Formula	System	Method	Remark	Diffusion barrier of the S_CuV_Cu pair along [-101] [eV]	Diffusion barrier of the S_CuV_Cu pair along [1-21] [eV]
S diffusion along the Cu(111)/Si-terminated 3C-SiC(111) coincidence interface	domain-matched at 13:9 surface unit cells, 13.9° twist, SiC carrying strains of -1.4% and -1.4%	r2SCAN	this method missed its lab check; an idealized interface	1.38	1.38